Simulation summary

compound & space group & case & functional & remark & result \\
\hline
CoMn$_2$O$_6$Ti & R3, rhombohedral & - & N12 & - & maximum site-projected spin moment 2.999 μ_B \\
IrRhCoNi & R3m & (11-20) surface, 3.9 Å film & HSE06 & doubtful & work function φ 4.40 eV \\
LaPdSi & P213 & - & r2SCAN+SOC & - & formation energy -0.98 eV per atom \\
Ag$_2$Cu$_3$Pd$_6$ & R$\bar{3}$m, rhombohedral & - & MS-PBEl & - & near-Fermi-level density of states (DOS, window half-width ≈ 0.4 eV) 0.783 states/eV per atom \\
ordered Sc$_{0.4}$In$_{0.4}$Ga$_{0.2}$N & C2/m, monoclinic & (100) facet, 9.2 Å film & BLYP & - & work function φ 4.59 eV \\
Fr$_2$NiO$_2$ & I4/mmm, tetragonal & F$_\text{O}$ center, 1 in 10 & HSE06 & - & computed occupied-unoccupied gap 2.508 eV; total spin moment per cell 9 μ_B; maximum site-projected spin moment 1.410 μ_B \\
SbSe$_2$ & C2/m, monoclinic & 2D form, 2 layers & HSE12s & - & computed E$_g$ 1.45 eV \\
ordered HgAl$_{1.5}$Ga$_{0.5}$Se$_2$Te$_2$ & C2, monoclinic & - & HSE06 & - & atomic volume 29.5 A^3/atom \\